First-principles data

## free-standing (001) slab of polar orthorhombic (Pca21) ZrO<sub>2</sub> with 6 cation layers, polar axis c, 1×2 cell, with 2 × (OH⁻ added on the positive face and H⁺ added on the negative face), doped with 2 Lu for Zr and 1 O vacancy per 53 Å² cell, dopants in the outermost cation layer at the polarization's negative face
LDA on r2SCAN+rVV10 geometries results
remark: not checked against measurements
Lu dopant solution energy vs. bixbyite Lu<sub>2</sub>O<sub>3</sub> taken in and monoclinic ZrO<sub>2</sub> expelled: -0.209 eV per Lu